Task: estimate the r²SCAN+SOC result for LaYAg2 (110) (space group Fm-3m, cubic) (film thickness 13.0 Å) (remark: doubtful: it includes the strain energy of another functional's geometry).
Answer: surface energy σ 0.92 J m-2

Task: estimate the HSE06 result for Ta7Cr6 (10-11) (space group R-3m, rhombohedral) (film thickness 12.6 Å) (remark: doubtful: it includes the strain energy of another functional's geometry).
Answer: surface energy σ 3.25 J m-2

Q: What does r²SCAN give for an Au-on-Cu substitution (Au_{Cu}) in Ba2CuO4 (space group I4/mmm, tetragonal) (on 1 of 5 sublattice sites)?
A: The lattice parameter along the a axis is 4.046 Å, the cell length c is 12.95 Å, the avg. dopant–NN distance (6 neighbors) is 2.037 Å and the relative change in volume per atom is 2.110 %.

Task: estimate the rSCAN result for the neutral As vacancy (V_{As}) (4-fold site) in NaBe4As3 (space group R-3m, rhombohedral) (calculated in a cell of 32 atoms).
Answer: net magnetic moment of the simulation cell (spin only) 1 Bohr magnetons and maximum local spin moment 0.169 Bohr magnetons

Task: estimate the rev-vdW-DF2 result for V2Se3SH2 (space group Pm).
Answer: formation enthalpy -0.61 eV/atom

Q: What does r²SCAN give for Cu4Al4Te3SeS4 (space group P1)?
A: The electron band mass is 0.22 m_0.

When InS (Pnnm) is measured, the density is 5.18 g/cm³.
Q: What does rev-vdW-DF2 give for indium monosulfide (space group Cmcm, orthorhombic)?
A: The crystal density is 4.614 g/cm³, the average nearest-neighbor distance is 2.544 Å and the average distance between In and its 4 nearest neighbours is 2.610 Å.

Task: estimate the r²SCAN result for the (100) surface of NaHgPS4 (space group I-4) (12.7 Å film) (remark: doubtful: the cells may differ in a second way, such as a distortion that only some of them made, so their differences needn't come from the stated change).
Answer: EA 3.26 eV

Q: What does r²SCAN+SOC give for La3Rh2CuIn3 (space group P-62m, hexagonal)?
A: The mean atomic volume is 23.1 Å³/atom.

Q: What does SevenNet-0 (machine-learned potential) give for the (110) surface of SrCa2Al (space group P4mm) (8.2 Å film)?
A: The surface energy σ is 0.31 J m-2.

Task: estimate the HSE06 result for Zn substituting for Ti in Ti2AlC MAX phase (space group P63/mmc) (1 in 16).
Answer: energy of substitution 3.46 eV

Task: estimate the HSE06 result for a (110)-oriented film of PtAuGa2 (about 9 Å thick, orientation given in the ordered crystal's axes, with indium in place of the outermost gallium).
Answer: theoretical band-gap energy 0.00 eV

Q: What does r²SCAN give for CrAsTe (001) (space group P213, cubic) (film thickness 9.4 Å)?
A: The EA is 4.73 eV.

Q: What does HSE06 give for ZrGe2O6 (space group P-31m, trigonal)?
A: The lattice parameter along the a axis is 4.861 Å, the cell length c is 4.570 Å, the crystal density is 5.905 g/cm³, the average nearest-neighbor distance is 1.911 Å and the smallest interatomic separation is 1.884 Å.

Task: estimate the PBEsol result for an As-on-Si substitution (As_{Si}) (next to 3 Ge and 1 Si) in Ge3Si (space group C2, monoclinic) (on 1 of 6 sublattice sites).
Answer: theoretical widest gap in the density of states around EF 0.373 eV and theoretical HOMO-LUMO gap 0.000 eV

Q: What does AM05 give for a neutral Cl-on-Br antisite in Cs2BrClF2 (space group I4mm) (30-atom cell, from the pure elements) (remark: doubtful: it includes the strain energy of another functional's geometry)?
A: The ΔEf is 0.10 eV.